First-principles data

r2SCAN+rVV10 gives NaZn2AlSe4 in I-42m a hole mass (in the ab plane) of 1.1 m_e and a hole mass (along c) of 0.74 m_e.
r2SCAN meta-GGA gives Ag2TaV2S6 in P-1 a net magnetic moment of 0.00 μB/atom.
r2SCAN+rVV10 predicts that C10H13NO3 in P-1 has a mean Bader basin volume (C) of 9.9 Å³, a mean Bader basin volume (H) of 4.7 Å³, a mean Bader basin volume (O) of 17.8 Å³ and a mean Bader basin volume (N) of 9.3 Å³.
r2SCAN meta-GGA gives Fe4ZnGe in C2/m a magnetisation of 1.59 T and a spin polarisation at Fermi level of 22 %.
r2SCAN meta-GGA gives MgCo4Ga11 in P2/m a nearest neighbours (Co–Ga) of 2.31 Å and a nearest neighbours (Mg–Co) of 2.52 Å.
r2SCAN+rVV10 gives K3Sr2USe6 in C2/m an electrons per atom (filled shells, K 3p) of 6.0, a band centre from the valence band top (filled shells, K 3p) of -13.02 eV, an electrons per atom (filled shells, U 6d) of 2.6, an electrons per atom (filled shells, U 5f) of 2.8, a band centre from the valence band top (filled shells, U 5f) of -0.53 eV and an electrons per atom (filled shells, Se 4p) of 5.0.
r2SCAN+U gives Ag2Mn3Cl8 in R-3m a distance to the next valence band of its spin of 0.00 eV.
r2SCAN meta-GGA predicts that Sc3GaTe2 in C2/m has an electrons per atom (filled shells, Sc 3d) of 1.8, a band centre from the Fermi level (filled shells, Sc 3d) of -2.03 eV, an electrons per atom (filled shells, Ga 4s) of 1.3, a band centre from the Fermi level (filled shells, Ga 4s) of -5.97 eV, an electrons per atom (filled shells, Ga 4p) of 2.8 and a band centre from the Fermi level (filled shells, Ga 4p) of -1.17 eV.
r2SCAN meta-GGA predicts that KH4C2PO6 in P21 has a field gradient Vzz (K) of -0.93 ×10²¹ V/m², a field gradient's asymmetry (K) of 0.63, a quadrupole coupling size (K) of 1.36 MHz, a highest NQR line (K) of 0.724 MHz, a field gradient Vzz (P) of -4.47 ×10²¹ V/m² and a field gradient's asymmetry (P) of 0.89.
r2SCAN meta-GGA gives Sc2Fe5GeB2 in P4/mbm a mean Bader basin volume (Sc) of 9.7 Å³, a mean Bader basin volume (Fe) of 12.4 Å³, a mean Bader basin volume (Ge) of 16.9 Å³ and a mean Bader basin volume (B) of 9.8 Å³.
HSE06 hybrid DFT predicts that NaLaPo2 in R-3m has a calculated band gap of 1.72 eV.
r2SCAN meta-GGA predicts that Ti8FeRh3 in P4/mmm has a formation energy of -0.52 eV/atom.
r2SCAN meta-GGA gives ZrTiAu4 in P4/mmm a shear modulus of 42.1 GPa, a Young's modulus of 116 GPa, a Poisson ratio of 0.38, a density of 14.4 g/cm³, a hydrostatic bulk modulus of 158 GPa and a universal anisotropy index of 10.
r2SCAN meta-GGA predicts that Nb14VMo in P4/mmm has a volume of 17.6 Å³/atom.
r2SCAN meta-GGA predicts that Li3PaZr2S6 in C2/m has a sizes of spin moments (with spin-orbit coupling, Pa) of 0.51 μB and a sizes of spin moments (with spin-orbit coupling, Zr) of 0.33 μB.
r2SCAN+U gives Tl2MgCoF6 in Fm-3m a field gradient's asymmetry (Co) of 0.00, a quadrupole coupling size (Co) of 90.6 MHz, a highest NQR line (Co) of 19.4 MHz, a field gradient Vzz (F) of 6.69 ×10²¹ V/m² and a field gradient's asymmetry (F) of 0.10.
r2SCAN+rVV10 predicts that Cs2GeSe3 in C2/m has a mean electron effective mass of 1.90 m_e.
r2SCAN meta-GGA predicts that TaMn2 Laves phase has a mean Bader charge (Ta) of 0.59 e and a mean Bader charge (Mn) of -0.30 e.
Experimentally, AgSbS2 (C2/c) has a band gap of 1.7 eV (miargyrite). r2SCAN meta-GGA gives monoclinic silver antimony disulfide in C2/c a r2SCAN gap without the coupling of 1.60 eV.
r2SCAN meta-GGA predicts that AgGa4Al7 in P-3m1 has an interband ε2 (0.5 eV) of 278, an interband ε2 (0.75 eV) of 139, an interband ε2 (1 eV) of 83, an interband ε2 (1.25 eV) of 58, an interband ε2 (1.5 eV) of 40 and an interband ε2 (2 eV) of 20.
HSE06 hybrid DFT gives Sr3MoO6 in P21/c a calculated band gap of 3.70 eV.
r2SCAN meta-GGA predicts that Sr2Zn3Ga4Ge in P-4m2 has a plasma frequency of 4.84 eV, a rms Fermi velocity of 7.46 ×10⁵ m/s, a resistivity times mean free path of 16.8 ×10⁻¹⁶ Ω m², a lowest plasma frequency of 2.89 eV, a highest plasma frequency of 5.57 eV and a resistivity times mean free path along best axis of 13.2 ×10⁻¹⁶ Ω m².
r2SCAN meta-GGA gives CaYAuSn in F-43m a wavelength (dip in reflectance) of 700 nm and a reflectance (dip in reflectance) of 43 %.
r2SCAN meta-GGA gives In4Ga2Bi in Cmmm a nearest neighbours (Ga–Ga) of 2.61 Å, a nearest neighbours (In–Ga) of 2.81 Å and a nearest neighbours (In–Bi) of 3.33 Å.